DFT-HSE06 run on interstitial O near the interface of monoclinic HfO2(001) on amorphous SiO2, 5.5 Å into the amorphous SiO2 from interface 1, bonded to 1 O at charge +2, bonded to 2 Si at charge -2 (remark: one site in one model; a metastable level; includes a wider rearrangement of the stack; the defect moves or rebonds away from this site; its depth differs with its charge; this method missed its lab check; includes rebonding) finished: 1D configuration coordinate offset ΔQ, charge states +2/+1 = 14.4 amu^½ Å
DD-PBE0 on HSE06 geometries run on zinc-blende BN, C_B-Si_B complex, charge +1, spin 1/2, about Cs symmetry, nucleus: B with 4 N at 1.54 to 1.60 Å, 2.59 Å from the atom with the most spin, mean of 2 alike (remark: this charge is never the stable one) finished: isotropic hyperfine parameter a for ¹¹B = 5.01 MHz, axial part b of the boron-11 hyperfine tensor (where A∥ = a + 2b) = 1.26 MHz, e²qQ/h for ¹¹B = -0.58 MHz, Voronoi spin population of the atom = 0.009 electrons
DFT-HSE06 run on an O vacancy with added S near the interface of amorphous HfO2 on amorphous In2O3, 5.4 Å into the amorphous HfO2 from interface 1 (remark: one site in one model; a metastable level; includes a wider rearrangement of the stack; an unsure charge correction; this method missed its lab check) finished: (+3/+2) charge transition level above the VBM of amorphous In2O3 = 1.26 eV
DFT-r2SCAN run on amorphous gallium zinc oxide with an atomic Ga:Zn ratio of 5:1, O atom (bonded to 2 Ga and 1 Zn; 1.90 Å from the defect) at interstitial H (charge -1; as a hydroxyl; nearest metals Ga at 2.3 Å, Ga at 2.3 Å, Zn at 3.0 Å, Ga at 3.0 Å and Ga at 3.1 Å) (remark: not checked against measurements; a learned potential made the glass; the structure isn't a minimum in HSE06; metals trap two of the electrons; without the cell's charged background, about 0.2 eV higher per unit of positive charge; with the core hole its sign may differ) finished: initial-state ΔBE(O 1s) vs. the O mean in the defect-free film = -0.72 eV, O 1s BE shift (initial state only, same atom, defective minus pristine) = -0.30 eV
r2SCAN+rVV10 run on isolated (0001)-oriented La2O3 film with 6 cation layers, taken from the hexagonal P-3m1 structure, indexed on a 3.9 × 3.9 × 6.1 Å cell, 2×2 cell, bare, doped with 2 Sr for La and 1 O vacancy per 53 Å² cell, dopants in the outermost cation layer (remark: not checked against measurements; the k-mesh can miss a band edge) finished: vacuum level on the side nearer the dopants minus the valence band edge energy = 5.12 eV, IP (far surface) = 5.37 eV, surface electron affinity on the side of the slab closer to the dopants = 2.12 eV, EA (far face) = 2.37 eV, calculated Eg (counting any surface states) = 3.0 eV
HSE06-D3(BJ)//r2SCAN+rVV10 run on hydroxylated anatase TiO2(001) with 4.7 terminal OH/nm², reaction O-H* + SiH2Cl2 → O-SiH2Cl* + HCl (first ligand exchange), 1.28 nm² cell (remark: r2SCAN+rVV10 missed its lab check on barriers; other bonds change too; the saddle covers only part of the step) finished: transition-state energy relative to the separated reactants = -0.11 eV, Ea,overall incl. desorption (largest energy increase from any state to a later one) = 0.65 eV
r2SCAN+rVV10 run on HNMe2 adsorbed on bare amorphous HfO2, coverage 0.84 per nm², intact (remark: one small patch, and a learned potential made the glass) finished: deformation energy of the surface = 0.30 eV, deformation energy of the adsorbate = 0.04 eV, interaction energy of the strained adsorbate and surface in the distortion/interaction analysis = -2.37 eV, dispersion component of the adsorption energy from the nonlocal correlation functional = -0.31 eV
rev-vdW-DF2 run on (10-10) surface of β-Si3N4 bearing 4.5 NH2 and 4.5 NH per square nanometer, band of the rock of CH3 bonded to N (mixed with the antisymmetric N-C stretch of CH3 bonded to N; the 3rd highest in wavenumber of 3 such; 6 modes per cell) at the reacting site after the step N-H* + Hf(NMe2)4 → N-Hf(NMe2)3* + HNMe2, 1.3 nm² cell (remark: such values missed their lab check in r2SCAN+rVV10; the product may have lower forms) finished: intensity-weighted average harmonic wavenumber = 1046 1/cm
optB88-vdW on rev-vdW-DF2 geometries run on Si(111), with one OH on each top Si atom, ordered monolayer of the silanetriol C8H20O3Si (O-H* + R-Si(OH)3 → O-Si(OH)2R* + H2O, R = octyl), 3.91 molecules per nm², 2 per cell (remark: this kind of calculation missed its lab check; such changes were mostly too negative; the silanes aren't cross-linked) finished: work function change upon coating (vacuum level shift, no band bending) = 0.56 eV
LAK on r2SCAN geometries run on amorphous indium gallium zinc oxide with an atomic ratio of In:Ga:Zn = 1:3:6, Zn atom (bonded to 4 O at 1.96 to 2.02 Å), defect-free, quenched sample 5 (remark: such values missed their lab check; a learned potential made the glass) finished: C_Q(⁶⁷Zn) = 5.9 MHz
RPBE//r2SCAN+rVV10 run on bare Ti-terminated TiN(111), etch step HF(g) → F (on 3 Ti) + H (on 3 Ti) (HF breaking its H-F bond), 0.93 nm² cell (remark: not checked against measurements; its electronic state is in doubt; r2SCAN+rVV10's magnetism here may be an artefact) finished: activation energy from the adsorbed state = 0.02 eV, transition-state energy relative to the separated reactants = -0.17 eV, energy barrier for the back reaction = 2.89 eV
HSE06 on r2SCAN geometries run on amorphous indium gallium zinc oxide with an atomic ratio of In:Ga:Zn = 3:2:1, O atom (bonded to 3 In; 2.95 Å from the defect) at an O vacancy with one H 2.8 Å away (charge -1; as H on metal; the missing O was bonded to 4 In; the metals nearest to the vacant site are In at 1.7 Å, In at 2.0 Å, In at 2.2 Å, In at 2.4 Å and Ga at 3.4 Å) (remark: such values missed their lab check; a learned potential made the glass; it may ionize in a larger cell; metals trap two of the electrons, and in HSE06 such forms are almost never as stable as charge +1) finished: ¹⁷O quadrupolar coupling constant C_Q = 6.18 MHz
DFT-r2SCAN run on amorphous form of InGaZnO4, Ga atom (bonded to 4 O; 2.81 Å from the defect) at an O vacancy with one H 4.1 Å away (charge -1; as H on metal; the missing O was bonded to 2 Ga and 1 Zn; the metals nearest to the vacant site are In at 2.0 Å, In at 2.1 Å, In at 2.4 Å, Ga at 2.8 Å and Ga at 3.5 Å) (remark: not checked against measurements; a learned potential made the glass; it may ionize in a larger cell; metals trap two of the electrons, and in HSE06 such forms are almost never as stable as charge +1; without the cell's charged background, about 0.2 eV higher per unit of positive charge; with the core hole its sign may differ) finished: initial-state ΔBE(Ga 1s) vs. the Ga mean in the defect-free film = -0.29 eV, Ga 1s BE shift (initial state only, same atom, defective minus pristine) = -0.46 eV
r2SCAN+rVV10 run on GaN(10-10) surface with one OH on every surface Ga atom and one H on every surface N atom, etch step *Ga + *OH + HF(g) + NH3(g) → *Ga-F + H2O(g) + NH3(g) (HF turning OH into H2O, with NH3 as the proton's relay), 0.99 nm² cell (remark: the saddle covers only a later part of the step) finished: μ⊥(TS) − μ⊥(initial surface) per cell, positive toward the vacuum = 0.59 e Å
RPBE on r2SCAN+rVV10 geometries run on free-standing monolayer 1H-MoS2 with one Re_Mo substitutional defect and one adsorbed Zr atom (remark: the same calculation in r2SCAN+rVV10 missed its lab check) finished: ETS (through-sheet penetration, free atom = 0) = -0.87 eV, transition-state energy for passing through the sheet, relative to an adatom on the pristine sheet = 1.65 eV
DFT-HSE06 run on an O vacancy in amorphous In-Ga-Zn oxide (In:Ga:Zn = 3:1:1), Fermi level at the conduction band minimum, against ½O2 (remark: a learned potential made the glass; not checked against measurements) finished: sample-to-sample standard deviation of the sum of the lowest formation energy and the long-range migration barrier, charge state +2 = 0.31 eV